DFT-r2SCAN gives CaPd2Si2 [I4/mmm] (r2SCAN structure) an areal ballistic conductance for transport normal to the (001) plane of 0.619 ×10¹⁵ S/m², an areal ballistic conductance for transport normal to the (100) plane of 0.680 ×10¹⁵ S/m², an areal ballistic conductance for transport normal to the (110) plane of 0.665 ×10¹⁵ S/m², an areal ballistic conductance for transport normal to the (101) plane of 0.682 ×10¹⁵ S/m² and an areal ballistic conductance for transport normal to the (111) plane of 0.678 ×10¹⁵ S/m².

r2SCAN + spin-orbit coupling predicts that Nb2CAs MAX phase [P63/mmc] (r2SCAN structure) has an areal ballistic conductance for transport normal to the (0001) plane of 0.626 ×10¹⁵ S/m², an areal ballistic conductance for transport normal to the (10-10) plane of 0.551 ×10¹⁵ S/m², an areal ballistic conductance for transport normal to the (11-20) plane of 0.553 ×10¹⁵ S/m² and an areal ballistic conductance for transport normal to the (10-11) plane of 0.561 ×10¹⁵ S/m².

r2SCAN + spin-orbit coupling gives HfOsSi [Ima2] (crystal structure from r2SCAN, cell edges c, a, b in order of increasing length) an areal ballistic conductance for transport normal to the (111) plane of 0.243 ×10¹⁵ S/m².

DFT-PBEsol predicts that Zr<sub>5</sub>Pd<sub>9</sub>P<sub>7</sub> [Amm2] (r²SCAN meta-GGA geometry, axes labelled b, c, a from longest to shortest) has an areal ballistic conductance for transport normal to the (001) plane of 0.152 ×10¹⁵ S/m², an areal ballistic conductance for transport normal to the (100) plane of 0.129 ×10¹⁵ S/m², an areal ballistic conductance for transport normal to the (010) plane of 0.0958 ×10¹⁵ S/m², an areal ballistic conductance for transport normal to the (110) plane of 0.129 ×10¹⁵ S/m², an areal ballistic conductance for transport normal to the (101) plane of 0.146 ×10¹⁵ S/m² and an areal ballistic conductance for transport normal to the (011) plane of 0.150 ×10¹⁵ S/m².

DFT-HSE06 predicts that NbRuB [Pmma] (r2SCAN-relaxed structure, b < c < a) has an areal ballistic conductance for transport normal to the (001) plane of 0.247 ×10¹⁵ S/m², an areal ballistic conductance for transport normal to the (100) plane of 0.308 ×10¹⁵ S/m², an areal ballistic conductance for transport normal to the (010) plane of 0.734 ×10¹⁵ S/m², an areal ballistic conductance for transport normal to the (110) plane of 0.716 ×10¹⁵ S/m², an areal ballistic conductance for transport normal to the (101) plane of 0.278 ×10¹⁵ S/m² and an areal ballistic conductance for transport normal to the (011) plane of 0.671 ×10¹⁵ S/m².

DFT-HSE06 predicts that cubic LuCu<sub>5</sub> (relaxed using the r2SCAN functional) has an areal ballistic conductance for transport normal to the (001) plane of 0.596 ×10¹⁵ S/m², an areal ballistic conductance for transport normal to the (110) plane of 0.633 ×10¹⁵ S/m² and an areal ballistic conductance for transport normal to the (111) plane of 0.610 ×10¹⁵ S/m².

DFT-r2SCAN predicts that Ta<sub>5</sub>Ge<sub>3</sub>B [P6<sub>3</sub>/mcm] (relaxed using the r2SCAN functional) has an areal ballistic conductance for transport normal to the (0001) plane of 0.559 ×10¹⁵ S/m², an areal ballistic conductance for transport normal to the (10-10) plane of 0.415 ×10¹⁵ S/m², an areal ballistic conductance for transport normal to the (11-20) plane of 0.420 ×10¹⁵ S/m² and an areal ballistic conductance for transport normal to the (10-11) plane of 0.499 ×10¹⁵ S/m².

r2SCAN + spin-orbit coupling gives FeB-type hafnium monosilicide [Pnma] (r2SCAN-relaxed structure, b < c < a) an areal ballistic conductance for transport normal to the (001) plane of 0.162 ×10¹⁵ S/m², an areal ballistic conductance for transport normal to the (100) plane of 0.188 ×10¹⁵ S/m², an areal ballistic conductance for transport normal to the (010) plane of 0.203 ×10¹⁵ S/m², an areal ballistic conductance for transport normal to the (110) plane of 0.197 ×10¹⁵ S/m², an areal ballistic conductance for transport normal to the (101) plane of 0.175 ×10¹⁵ S/m² and an areal ballistic conductance for transport normal to the (011) plane of 0.194 ×10¹⁵ S/m².

DFT-HSE06 predicts that ScRhGe [P-62m] (relaxed using the r2SCAN functional) has an areal ballistic conductance for transport normal to the (0001) plane of 0.750 ×10¹⁵ S/m², an areal ballistic conductance for transport normal to the (10-10) plane of 0.119 ×10¹⁵ S/m², an areal ballistic conductance for transport normal to the (11-20) plane of 0.120 ×10¹⁵ S/m² and an areal ballistic conductance for transport normal to the (10-11) plane of 0.627 ×10¹⁵ S/m².

r2SCAN + spin-orbit coupling gives La<sub>2</sub>MgCu<sub>2</sub> [P4/mbm] (relaxed using the r2SCAN functional) an areal ballistic conductance for transport normal to the (001) plane of 0.465 ×10¹⁵ S/m², an areal ballistic conductance for transport normal to the (100) plane of 0.436 ×10¹⁵ S/m², an areal ballistic conductance for transport normal to the (110) plane of 0.422 ×10¹⁵ S/m², an areal ballistic conductance for transport normal to the (101) plane of 0.469 ×10¹⁵ S/m² and an areal ballistic conductance for transport normal to the (111) plane of 0.465 ×10¹⁵ S/m².

r2SCAN + spin-orbit coupling gives RhBi<sub>3</sub> [Pnma] (geometry optimized at the r²SCAN level, axis convention b < a < c) (remark: without dispersion, so weakly bound layers or chains may lie too far apart) an areal ballistic conductance for transport normal to the (001) plane of 0.191 ×10¹⁵ S/m², an areal ballistic conductance for transport normal to the (100) plane of 0.176 ×10¹⁵ S/m², an areal ballistic conductance for transport normal to the (010) plane of 0.408 ×10¹⁵ S/m², an areal ballistic conductance for transport normal to the (110) plane of 0.379 ×10¹⁵ S/m², an areal ballistic conductance for transport normal to the (101) plane of 0.191 ×10¹⁵ S/m² and an areal ballistic conductance for transport normal to the (011) plane of 0.387 ×10¹⁵ S/m².

DFT-HSE06 gives RbC8 [Fddd] (r2SCAN structure, axes a < b < c) an areal ballistic conductance for transport normal to the (001) plane of 0.0730 ×10¹⁵ S/m², an areal ballistic conductance for transport normal to the (100) plane of 0.416 ×10¹⁵ S/m², an areal ballistic conductance for transport normal to the (010) plane of 0.399 ×10¹⁵ S/m², an areal ballistic conductance for transport normal to the (110) plane of 0.398 ×10¹⁵ S/m², an areal ballistic conductance for transport normal to the (101) plane of 0.408 ×10¹⁵ S/m² and an areal ballistic conductance for transport normal to the (011) plane of 0.375 ×10¹⁵ S/m².

DFT-r2SCAN gives SrPd<sub>2</sub>As<sub>2</sub> [I4/mmm] (relaxed using the r2SCAN functional) an areal ballistic conductance for transport normal to the (001) plane of 0.596 ×10¹⁵ S/m², an areal ballistic conductance for transport normal to the (100) plane of 0.458 ×10¹⁵ S/m², an areal ballistic conductance for transport normal to the (110) plane of 0.455 ×10¹⁵ S/m², an areal ballistic conductance for transport normal to the (101) plane of 0.477 ×10¹⁵ S/m² and an areal ballistic conductance for transport normal to the (111) plane of 0.467 ×10¹⁵ S/m².

DFT-HSE06 gives Sc<sub>4</sub>Ru<sub>7</sub>Ge<sub>6</sub> [Im-3m] (relaxed using the r2SCAN functional) an areal ballistic conductance for transport normal to the (001) plane of 0.261 ×10¹⁵ S/m², an areal ballistic conductance for transport normal to the (110) plane of 0.272 ×10¹⁵ S/m² and an areal ballistic conductance for transport normal to the (111) plane of 0.271 ×10¹⁵ S/m².

r2SCAN + spin-orbit coupling gives vulcanite cupric telluride (crystal structure from r²SCAN, cell edges a, b, c in order of increasing length) (remark: without dispersion, so weakly bound layers or chains may lie too far apart; the lattice has imaginary phonons at 295 K in one or more functionals) an areal ballistic conductance for transport normal to the (001) plane of 0.0616 ×10¹⁵ S/m², an areal ballistic conductance for transport normal to the (100) plane of 0.590 ×10¹⁵ S/m², an areal ballistic conductance for transport normal to the (010) plane of 0.442 ×10¹⁵ S/m², an areal ballistic conductance for transport normal to the (110) plane of 0.621 ×10¹⁵ S/m², an areal ballistic conductance for transport normal to the (101) plane of 0.541 ×10¹⁵ S/m² and an areal ballistic conductance for transport normal to the (011) plane of 0.389 ×10¹⁵ S/m².

DFT-HSE06 predicts that YCoSi2 [Cmcm] (r2SCAN structure, axes c < a < b) has an areal ballistic conductance for transport normal to the (001) plane of 0.745 ×10¹⁵ S/m², an areal ballistic conductance for transport normal to the (100) plane of 0.624 ×10¹⁵ S/m², an areal ballistic conductance for transport normal to the (010) plane of 0.306 ×10¹⁵ S/m², an areal ballistic conductance for transport normal to the (110) plane of 0.613 ×10¹⁵ S/m², an areal ballistic conductance for transport normal to the (101) plane of 0.689 ×10¹⁵ S/m² and an areal ballistic conductance for transport normal to the (011) plane of 0.730 ×10¹⁵ S/m².

DFT-HSE06 gives HfRhSn [P-62m] (relaxed using the r2SCAN functional) an areal ballistic conductance for transport normal to the (0001) plane of 0.498 ×10¹⁵ S/m², an areal ballistic conductance for transport normal to the (10-10) plane of 0.0568 ×10¹⁵ S/m², an areal ballistic conductance for transport normal to the (11-20) plane of 0.0559 ×10¹⁵ S/m² and an areal ballistic conductance for transport normal to the (10-11) plane of 0.433 ×10¹⁵ S/m².

LAK predicts that NbNiP [Pnma] (geometry optimized at the r²SCAN level, axis convention b < a < c) has an areal ballistic conductance for transport normal to the (111) plane of 0.179 ×10¹⁵ S/m².

LAK gives LaSn<sub>2</sub> [Cmmm] (r²SCAN meta-GGA geometry, axes labelled b, c, a from longest to shortest) an areal ballistic conductance for transport normal to the (001) plane of 0.382 ×10¹⁵ S/m², an areal ballistic conductance for transport normal to the (100) plane of 0.450 ×10¹⁵ S/m², an areal ballistic conductance for transport normal to the (010) plane of 0.293 ×10¹⁵ S/m², an areal ballistic conductance for transport normal to the (110) plane of 0.441 ×10¹⁵ S/m², an areal ballistic conductance for transport normal to the (101) plane of 0.406 ×10¹⁵ S/m² and an areal ballistic conductance for transport normal to the (011) plane of 0.379 ×10¹⁵ S/m².

DFT-r2SCAN gives Lu<sub>2</sub>Au [Pnma] (geometry optimized at the r²SCAN level, axis convention b < a < c) an areal ballistic conductance for transport normal to the (001) plane of 0.205 ×10¹⁵ S/m², an areal ballistic conductance for transport normal to the (100) plane of 0.179 ×10¹⁵ S/m², an areal ballistic conductance for transport normal to the (010) plane of 0.262 ×10¹⁵ S/m², an areal ballistic conductance for transport normal to the (110) plane of 0.247 ×10¹⁵ S/m², an areal ballistic conductance for transport normal to the (101) plane of 0.195 ×10¹⁵ S/m² and an areal ballistic conductance for transport normal to the (011) plane of 0.255 ×10¹⁵ S/m².

DFT-r2SCAN predicts that rock-salt indium(II) telluride (relaxed using the r2SCAN functional) (remark: without dispersion, so weakly bound layers or chains may lie too far apart) has an areal ballistic conductance for transport normal to the (001) plane of 0.556 ×10¹⁵ S/m², an areal ballistic conductance for transport normal to the (110) plane of 0.625 ×10¹⁵ S/m² and an areal ballistic conductance for transport normal to the (111) plane of 0.646 ×10¹⁵ S/m².

LAK predicts that BaAu<sub>2</sub>In<sub>2</sub> [Pnma] (geometry optimized at the r²SCAN level, axis convention b < a < c) has an areal ballistic conductance for transport normal to the (111) plane of 0.439 ×10¹⁵ S/m².

DFT-r2SCAN predicts that BaPb [Cmcm] (r2SCAN structure, axes c < a < b) has an areal ballistic conductance for transport normal to the (001) plane of 0.160 ×10¹⁵ S/m², an areal ballistic conductance for transport normal to the (100) plane of 0.125 ×10¹⁵ S/m², an areal ballistic conductance for transport normal to the (010) plane of 0.0597 ×10¹⁵ S/m², an areal ballistic conductance for transport normal to the (110) plane of 0.120 ×10¹⁵ S/m², an areal ballistic conductance for transport normal to the (101) plane of 0.152 ×10¹⁵ S/m² and an areal ballistic conductance for transport normal to the (011) plane of 0.151 ×10¹⁵ S/m².

r2SCAN + spin-orbit coupling predicts that ScPtGe [Pnma] (geometry optimized at the r²SCAN level, axis convention b < a < c) has an areal ballistic conductance for transport normal to the (001) plane of 0.261 ×10¹⁵ S/m², an areal ballistic conductance for transport normal to the (100) plane of 0.336 ×10¹⁵ S/m², an areal ballistic conductance for transport normal to the (010) plane of 0.547 ×10¹⁵ S/m², an areal ballistic conductance for transport normal to the (110) plane of 0.485 ×10¹⁵ S/m², an areal ballistic conductance for transport normal to the (101) plane of 0.316 ×10¹⁵ S/m² and an areal ballistic conductance for transport normal to the (011) plane of 0.495 ×10¹⁵ S/m².